We ran r2SCAN ΔSCF on r2SCAN+rVV10 geometries on a surface Mo atom (bonded to 10 Mo, and to Mo of the adsorbate; 0.1 Å above the adsorbate-free surface's top heavy atom) beside intact adsorbed Mo(C6H6)2 on bare Mo(110) (coverage 0.89 per nm²) (remark: its lab check passed, but had no case like this; partly dissociated, with a bond stretched by over 18%) and found that its Mo 3d5/2 core-level binding energy relative to E$_{F}$ (calibrated against one experimental peak) is 227.71 eV, its ΔBE(Mo 3d5/2) vs. the substrate peak is -0.18 eV, its initial-state Mo 3d5/2 chemical shift referenced to the substrate signal is -0.15 eV and its relaxation contribution to the Mo 3d5/2 chemical shift with respect to the substrate peak is -0.03 eV.